DFT results

With transition-state theory on optB88-vdW//r2SCAN+rVV10, we obtain for MoO2Cl2 adsorbed on a full inhibitor layer of butylphosphonic acid (bound by BuPO3H2 + OH* → PC4H10O3* + H2O; 3.4 per nm²) on a-SiO2 slab with 4.1 surface OH per nm² (1.45 nm² cell) (remark: not checked against measurements; one patch of a glass that a learned potential made; the slab has a lower form; with estimated vibrations) an Arrhenius E_des for intact molecular desorption at 400 °C of 0.81 eV, a log10 k_des (k_des in s⁻¹) for desorption of the intact molecule at 250 °C of 9.5, a log10 k_des (k_des in s⁻¹) for desorption of the intact molecule at 400 °C of 11.3 and a log10 k_des (k_des in s⁻¹) for desorption of the intact molecule at 550 °C of 12.3.
Calculations on pivalic acid adsorbed on a-Al2O3 slab with 7.2 surface OH per nm² (1.11 nm² cell) with transition-state theory on optB88-vdW//r2SCAN+rVV10 (remark: not checked against measurements; includes a surface proton's move; one patch of a glass that a learned potential made; the slab has a lower form) yield an Arrhenius E_des for intact molecular desorption at 250 °C of 1.51 eV, a log10 k_des (k_des in s⁻¹) for desorption of the intact molecule at 150 °C of 0.5, a log10 k_des (k_des in s⁻¹) for desorption of the intact molecule at 250 °C of 4.0, a log10 k_des (k_des in s⁻¹) for desorption of the intact molecule at 350 °C of 6.3 and a log10 k_des (k_des in s⁻¹) for desorption of the intact molecule at 450 °C of 8.0.
Calculations on (ethylcyclopentadienyl)(pyrrolyl)ruthenium adsorbed on β-phase Si3N4(0001) covered by 6.0 OH and 6.0 NH per nm² (1.50 nm² cell) with transition-state theory on rev-vdW-DF2//r2SCAN+rVV10 (remark: not checked against measurements; the slab has a lower form) yield an Arrhenius E_des for intact molecular desorption at 250 °C of 0.88 eV, a log10 k_des (k_des in s⁻¹) for desorption of the intact molecule at 150 °C of 7.8, a log10 k_des (k_des in s⁻¹) for desorption of the intact molecule at 250 °C of 9.8, a log10 k_des (k_des in s⁻¹) for desorption of the intact molecule at 350 °C of 11.1 and a log10 k_des (k_des in s⁻¹) for desorption of the intact molecule at 450 °C of 12.1.
Calculations on tetrakis(tert-butoxo)hafnium adsorbed on a full inhibitor layer of acetylacetone (enol) (bound by Hacac → C5H7O2* + ½ H2; 2.7 per nm²), less one molecule per cell, on clean W(110) surface (1.48 nm² cell) with transition-state theory on r2SCAN+rVV10 (remark: not checked against measurements; with estimated vibrations) yield an Arrhenius E_des for intact molecular desorption at 250 °C of 0.96 eV, a base-10 logarithm of the Arrhenius A factor for non-dissociative desorption in s⁻¹ at 250 °C of 20.8, a log10 k_des (k_des in s⁻¹) for desorption of the intact molecule at 150 °C of 9.3, a log10 k_des (k_des in s⁻¹) for desorption of the intact molecule at 250 °C of 11.6 and a log10 k_des (k_des in s⁻¹) for desorption of the intact molecule at 350 °C of 13.0.
Calculations on bis(ethylcyclopentadienyl)ruthenium adsorbed on a full inhibitor layer of C6H6 (bound by C6H6 → C6H6*; 2.5 per nm²), less one molecule per cell, on clean Ru(0001) surface (1.57 nm² cell) with transition-state theory on r2SCAN+rVV10 (remark: not checked against measurements; with estimated vibrations) yield an Arrhenius E_des for intact molecular desorption at 250 °C of 0.84 eV, a base-10 logarithm of the Arrhenius A factor for non-dissociative desorption in s⁻¹ at 250 °C of 18.2, a log10 k_des (k_des in s⁻¹) for desorption of the intact molecule at 150 °C of 8.2, a log10 k_des (k_des in s⁻¹) for desorption of the intact molecule at 250 °C of 10.2 and a log10 k_des (k_des in s⁻¹) for desorption of the intact molecule at 350 °C of 11.5.